## InBiTa2O8 [P-1]
DFT-PBEsol results
remark: doubtful: the cell and its end members may not have kept one structure
BiTaO4–InTaO4 mixing energy (P-1 endmembers as reference): 3.261 meV per atom